Simulation summary

Calculations on Mn3Tl2Cl8 (C2/m) (300 K) with r²SCAN+U+rVV10 yield a cubic-to-harmonic force ratio in percent at classical thermal displacements of 26, a four-phonon percentage of the total scattering rate of heat-carrying phonons of 11 and a tunnelling contribution as a percentage of thermal conductivity of 30.
With r²SCAN+rVV10, we obtain for I-Cu2WS4 (I-42m) (at 600 K) a cubic-to-harmonic force ratio in percent at classical thermal displacements of 23, a four-phonon percentage of the total scattering rate of heat-carrying phonons of 19 and a tunnelling contribution as a percentage of thermal conductivity of 5.
Calculations on InYO3 (P6_3cm) (600 K) with r2SCAN yield a cubic-to-harmonic force ratio in percent at classical thermal displacements of 23, a four-phonon percentage of the total scattering rate of heat-carrying phonons of 6 and a tunnelling contribution as a percentage of thermal conductivity of 12.
Calculations on Mn6SbO12 (R-3) (600 K) with r²SCAN+U yield a cubic-to-harmonic force ratio in percent at classical thermal displacements of 22, a four-phonon percentage of the total scattering rate of heat-carrying phonons of 5 and a tunnelling contribution as a percentage of thermal conductivity of 52.
With r2SCAN, we obtain for In6Ba11O3 (I4/mcm) (300 K) a cubic-to-harmonic force ratio in percent at classical thermal displacements of 23, a four-phonon percentage of the total scattering rate of heat-carrying phonons of 14 and a tunnelling contribution as a percentage of thermal conductivity of 38.
With r²SCAN+U, we obtain for KV(SO4)2 (R-3) (at 300 K) a cubic-to-harmonic force ratio in percent at classical thermal displacements of 14, a four-phonon percentage of the total scattering rate of heat-carrying phonons of 18 and a tunnelling contribution as a percentage of thermal conductivity of 13.
With r²SCAN+rVV10, we obtain for GaSiPS (P3m1) (300 K) a cubic-to-harmonic force ratio in percent at classical thermal displacements of 16, a four-phonon percentage of the total scattering rate of heat-carrying phonons of 9 and a tunnelling contribution as a percentage of thermal conductivity of 0.00.
With r2SCAN, we obtain for VNaCs2O4 (P2_1/m) (300 K) a cubic-to-harmonic force ratio in percent at classical thermal displacements of 17, a four-phonon percentage of the total scattering rate of heat-carrying phonons of 22 and a tunnelling contribution as a percentage of thermal conductivity of 21.
Calculations on YF3 (Cmcm) (at 600 K) with r2SCAN yield a cubic-to-harmonic force ratio in percent at classical thermal displacements of 22, a four-phonon percentage of the total scattering rate of heat-carrying phonons of 9 and a tunnelling contribution as a percentage of thermal conductivity of 17.
Calculations on antifluorite Mg2C (600 K) with r2SCAN yield a cubic-to-harmonic force ratio in percent at classical thermal displacements of 21, a four-phonon percentage of the total scattering rate of heat-carrying phonons of 17 and a tunnelling contribution as a percentage of thermal conductivity of 7.
Calculations on ZnSr2AsP (Cmc2_1) (300 K) with r²SCAN+rVV10 yield a cubic-to-harmonic force ratio in percent at classical thermal displacements of 18, a four-phonon percentage of the total scattering rate of heat-carrying phonons of 19 and a tunnelling contribution as a percentage of thermal conductivity of 20.
Calculations on U3NiO10 (P-1) (600 K) with r²SCAN+U yield a cubic-to-harmonic force ratio in percent at classical thermal displacements of 21, a four-phonon percentage of the total scattering rate of heat-carrying phonons of 13 and a tunnelling contribution as a percentage of thermal conductivity of 20.